## gaseous Ti(tBu)(OMe)3, name: (tert-butyl)trimethoxotitanium
ωB97X-D3(BJ) results
Ti(center)–C(ligand) distance: 2.075 angstrom
Ti(center)–O(ligand) distance: 1.792 angstrom
C-Ti-O bond angle: 104 deg
∠O–Ti–O: 114 deg